crystal  case  theory  Hf-N Wiberg bond order (bond to the leaving group)  intrinsic atomic orbital charge on the central Hf [e]  intrinsic atomic orbital charge on the leaving N [e]
third transition state in the aqueous cleavage of the Hf-N bond of HfF3-NHHf(OH)3 (a cluster model of the oxidised surface of a nitride of Hf) by H2O2 (keeping its O-O bond)  3 further explicit waters, etchant at 1 mol/L, a path on which the metal first binds the new group; at this point: Hf-N breaks  ωB97M-V/SMD//B3LYP-D4  0.07  1.89  -0.97